First-principles data

DFT (r2SCAN) predicts that an O atom (bonded to 1 In, 1 Ga and 2 Zn; 3.04 Å from the defect) at an O vacancy holding one H (charge -1; as H on metal; the missing O was bonded to 1 Ga and 2 Zn; nearest metals Zn at 1.6 Å, Ga at 1.6 Å, Zn at 2.6 Å, Zn at 2.7 Å and Zn at 3.4 Å) in amorphous In-Ga-Zn oxide (In:Ga:Zn = 2:1:1) (remark: such values missed their lab check; a learned potential made the glass; it may ionize in a larger cell; metals trap two of the electrons, and in HSE06 such forms are almost never as stable as charge +1) has a ¹⁷O quadrupole coupling constant (C_Q) of 2.13 MHz and a quadrupolar asymmetry of 0.41. optB88-vdW on rev-vdW-DF2 geometries gives an ordered monolayer of the carboxylic acid C7H5F9O2 (R-COOH → RCOO* + H*, R = 1H,1H,2H,2H-perfluorohexyl, H* on a surface anion) on bare α-Al$_{2}$O$_{3}$(0001) slab (2.56 molecules per nm², 1 per cell) (remark: this kind of calculation missed its lab check; such changes were mostly too negative; includes a rearrangement of the surface) a vacuum level shift ΔE$_{vac}$ on coating, excluding band bending of -0.64 eV. LAK on r²SCAN geometries predicts that an In atom (bonded to 5 O and 1 H; to 6 O without the defect; 2.40 Å from the defect) at interstitial H (charge -1; as H on metal; nearest metals In at 1.8 Å, In at 2.3 Å, In at 2.4 Å, In at 3.6 Å and In at 3.7 Å) in non-crystalline In-Zn oxide of metal composition In:Zn = 5:1 (remark: such values missed their lab check, which had only other elements; a learned potential made the glass; usually not the lowest form at this charge; includes a lasting rearrangement of the glass) has a C_Q (e²qQ/h) of ¹¹⁵In of -309 MHz. PBEsol on r²SCAN geometries gives Re at the Al position (Re$_\text{Al}$) in vanadium aluminum carbide (P6$_{3}$/mmc, No. 194) (remark: not checked against measurements) a defect formation energy of dissolved Re, chemical potentials fixed by bulk Re and bulk Al of 1.06 eV. DFT (r2SCAN) gives the Zn-H pair (Zn$_\text{Ga}$–H$_\text{i}$) in gallium(III) arsenide (in its lowest form at each charge) a defect relaxation volume for q = 0 of 9.6 Å³, a biaxial strain coefficient of the formation energy, (001) plane, tensile strain positive, charge state q = 0 of -50 meV/%, a lowest slope of formation energy vs. tensile strain among defect orientations, uniaxial stress along [110], charge 0 of -31 meV/% and a strain derivative of the defect formation energy for uniaxial stress along [110] (tensile strain positive), charge state 0, maximum over defect orientations of -18 meV/%. r²SCAN+rVV10 gives adsorbed PH$_{3}$ on clean ZrN(100) (coverage 0.73 per nm², intact) (remark: the program warned about an electronic state) a slab deformation energy of 0.05 eV, an E$_{def}$(adsorbate) of 0.02 eV, an interaction energy of the deformed adsorbate and surface of -0.84 eV, a nonlocal vdW term of the adsorption energy of -0.19 eV, a change in zero-point vibrational energy on adsorption of 0.05 eV and a top harmonic vibrational wavenumber of the adsorbate of 2372 cm^-1. DFT (PBEsol) gives the surface step with line direction [-12-10] on the (10-10) plane of cobalt (P6$_{3}$/mmc, No. 194) (unreconstructed, one layer high) (remark: the same calculation in r2SCAN+rVV10 missed its lab check) a step formation energy β per unit length extrapolated to infinite terrace width from 7.9–15.8 Å wide terraces of 130.0 meV/Å. DFT (r2SCAN) gives Pbcn-phase Hf$_{0.5}$Zr$_{0.5}$O$_{2}$ with Ge and Ti substituting 3.12% and 3.12% of the cations, respectively (stress-free, one quasi-random Hf15Zr15GeTiO64 cell) (remark: not checked against measurements) a smallest of the three pseudocubic lattice parameters of 4.924 Å, a b$_{pc}$ (a$_{pc}$ ≤ b$_{pc}$ ≤ c$_{pc}$) of 5.196 Å and a largest pseudocubic lattice parameter of 5.695 Å. r²SCAN+rVV10 predicts that zinc blende ZnO with Li on 4.17% of the cation sites and B on 4.17% of the cation sites (stress-free, one quasi-random Zn44Li2B2O48 cell) (remark: not checked against measurements) has an energy referenced to the wurtzite polymorph of 19.2 meV per formula unit. DLPNO-CCSD(T)/CBS//B3LYP-D4 plus ωB97M-V/SMD solvation gives the Si–N bond-breaking reaction between OH⁻ and SiF$_{2}$-NH in the Si3N4 model ring SiF$_{2}$NH(SiH$_{2}$NH) under aqueous conditions (3 further explicit waters, etchant at 1 mol/L, an alternative to the lowest path found, associative path) (remark: this method missed its lab check; ωB97M-V's Si-N barriers are far below those from measured etch rates) a Δ‡G at 25 °C (greatest increase from the reactants or any preceding local minimum) of 42.8 kJ mol⁻¹. HSE06 on r²SCAN geometries gives Zn$_{2}$SnO$_{4}$ (P$_{4122}$) with 6.25% Si substitution for Zn (1.5×10²¹ cm⁻³) (periodic array of neutral dopants, site beside 4 O, at the undoped r2SCAN lattice, site symmetry 2, no spin-orbit coupling) (remark: this method missed its lab check; another form is close in energy, and other methods may prefer it) a computed Δ(E$_{C}$ − E$_{V}$) on doping for the host-like band edges of -0.406 eV. rev-vdW-DF2 on r²SCAN+rVV10 geometries predicts that the reaction Si-C + HBr → Si-Br + H-C of one molecule with one Si-C bond in H-free amorphous silicon oxycarbide with 9 at.% C (Si$_{42}$C$_{10}$O$_{64}$ model) (lowest found in a search over such bonds) (remark: barely checked against measurements; the glass is a bond-switching model; probably about 0.2 eV too low, to judge by coupled cluster on molecules; the molecule may have easier ways to react) has a barrier height ΔE‡ relative to the infinitely separated molecule and glass of 1.18 eV. DFT (r2SCAN) gives the Be-C pair (Be$_\text{Ga}$–C$_\text{O}$) in β-gallium(III) oxide (charge +3, on the Ga site with 6 O at 1.94 to 2.07 Å and the O site with 4 Ga at 1.87 to 2.07 Å, atom: O with 1 C at 1.30 Å and 1 Ga at 1.95 Å, 1.3 Å from the defect) a net Bader charge on O in the ground state of -1.26 e and a change in O Bader charge relative to the perfect crystal of 0.04 e. LAK on r²SCAN geometries gives an O atom (bonded to 2 In and 2 Zn; 3.28 Å from the defect) at an O vacancy (charge 0; the missing O was bonded to 2 In and 2 Zn; nearest metals In at 1.6 Å, In at 1.9 Å, Zn at 2.3 Å, Zn at 2.7 Å and Zn at 2.9 Å) in amorphous InGaZnO_x (In/Ga/Zn molar ratio 5/1/6) (remark: such values missed their lab check; a learned potential made the glass; the sign means little, as η is near 1) a ¹⁷O quadrupole coupling constant (C_Q) of -2.10 MHz. HSE06 ΔSCF on r²SCAN+rVV10 geometries predicts that an N atom (in C10H24N3W; bonded to 2 C and W, and to Al of the surface) of reacted W(NtBu)2(NMe2)2 (split into C10H24N3W (on Al and N) and C2H6N (on Al)) on bare, unpassivated (10-10) AlN (coverage 0.59 per nm²) (remark: not checked against measurements; other products may be lower) has a N 1s core-electron binding-energy shift compared with N bonded to 2 C and W in isolated gas-phase W(NtBu)2(NMe2)2 of 0.62 eV. r²SCAN+rVV10 predicts that the band of the rock of CH3 bonded to Si (the highest in wavenumber of 3 such; 3 modes per cell) at the reacting site after the step Ge-H* + SiMe3(NMe2) → Ge-SiMe3* + HNMe2 on Ge(111), with one H on each top Ge atom (1.2 nm² cell) (remark: the product may have lower forms) has a harmonic wave number of the lowest-energy mode in the band of 848 cm^-1 and an ω$_{harm}$ (highest mode of the band) of 857 cm^-1. DFT-LDA gives perovskite-phase SrZrO$_{3}$ with 2 interstitial hydrogen and 1 strontium vacancy for every 8 formula units (lowest arrangement found, stress-free, space group Pm, pseudocubic axes a ≤ b ≤ c) (remark: not checked against measurements; includes local shifts around the defects) a mean Zr polar displacement along the a axis of 0.057 Å, an average Zr polar off-centering along b of 0.000 Å and a mean Zr polar displacement along the c axis of 0.017 Å. ωB97M-V/SMD//B3LYP-D4 predicts that the aqueous cleavage of the Si-N bond of Si(OH)3-NHBH2 (a cluster model of SiBN) by water (helped by H3PO4) (3 further explicit waters, etchant at 1 mol/L, direct path with no adduct) (remark: this method missed its lab check) has a free energy of the pre-reaction complex with respect to the isolated reactants at 25 °C of 16.2 kJ mol⁻¹. harmonic transition-state theory on optB88-vdW//rev-vdW-DF2 predicts that the surface reaction CHCHCHCHCHCH(ads) + O(ads) → CHCHCHCCHCH(ads) + OH(ads) on Rh(100) (remark: the same calculation in rev-vdW-DF2 missed its lab check on barriers) has a log10 of the forward rate constant in site⁻¹ s⁻¹ at 200 °C and unit coverages of -3.8, a log10 of the forward rate constant in site⁻¹ s⁻¹ at 300 °C and unit coverages of -0.9, a log10 of the forward rate constant in site⁻¹ s⁻¹ at 400 °C and unit coverages of 1.1 and a lg(k$_{rev}$/s⁻¹) at 300 °C, site-normalised, unit coverages of -1.3. DFT (r2SCAN) gives the recoil ejection of Mo from the surface of S-modified Mo(110) (1.2 S nm⁻² added to the bare surface) (kick along the outward normal to the Mo atom, which has 10 Mo-Mo and 1 Mo-S bonds to the surface and lies 1.66 Å below the highest atom, 0.84 nm² cell at 0 K) a mean d_Mo-Mo to the surface prior to the kick of 2.89 Å, a molybdenum–sulfur bond length to the surface before the kick of 2.75 Å, a net Bader charge of the kicked molybdenum atom prior to recoil of 0.12 e, a mean Bader charge on the bonded Mo neighbors before the kick of 0.03 e and a mean Bader charge on the bonded S neighbors before the kick of -0.83 e. DFT (PBEsol) gives the band of the N-H stretch of weakly hydrogen-bonded NH bonded to Hf and Si (one mode per cell) at the reacting site before the step N-Hf(NH2)(NMe2)2* + NH3 → N-Hf(NH2)2(NMe2)* + HNMe2 (earlier: Hf(NMe2)4 binds at N-H and loses NMe2 as HNMe2, then NH3 replaces the grafted group's NMe2 with NH2, releasing HNMe2) on β-Si3N4(0001) with 6.0 NH2 and 6.0 NH per nm² (1.5 nm² cell) (remark: such values missed their lab check in r2SCAN+rVV10) a harmonic frequency of 3430 cm^-1. PBE0-D3(BJ)//ωB97X-D3(BJ) gives the gas-phase BBr$_{2}$CH$_{3}$···Al(CH$_{3}$)$_{3}$ adduct formed prior to ligand exchange to BBr(CH$_{3}$)$_{2}$ and Al(CH$_{3}$)$_{2}$Br (singlet) (remark: not checked against measurements) a relative enthalpy ΔH at 298 K (isolated reactants taken as zero) of -44.4 kJ mol⁻¹. PBE0-D3(BJ)//ωB97X-D3(BJ) gives an intermediate in the gas-phase ligand-exchange reaction WOF$_{4}$ + Ga(CH$_{3}$)$_{3}$ → WO(CH$_{3}$)F$_{3}$ + Ga(CH$_{3}$)$_{2}$F (singlet, with both the old and the new bonds, off the path) (remark: not checked against measurements) a relative enthalpy ΔH at 298 K (isolated reactants taken as zero) of -29.1 kJ mol⁻¹. DFT (r2SCAN) gives a freestanding (110) thin film (t = 0.47 nm) of hafnium disilicide (Cmcm, No. 63) (8 atomic layers, both faces Si-terminated and cut 0.38 Å above the next Si layer) a relaxed d_1,2 (top layer = 1) of 0.375 Å, a relaxed d_2,3 (top layer = 1) of 0.913 Å and a relaxed d_3,4 (top layer = 1) of 0.205 Å.